{"compound": "trigonal ZnMnS2", "space_group": "P3m1", "method": "r²SCAN+DMFT at 600 K", "magnetic ions' share of the states at the poorer edge of the gap by DMFT, taken as 0 if there is no gap or a wide band sets it [%]": 0.00}
{"compound": "pseudobrookite CoTi2O5", "method": "r²SCAN+DMFT at 600 K", "magnetic ions' share of the states at the poorer edge of the gap by DMFT, taken as 0 if there is no gap or a wide band sets it [%]": 0.00}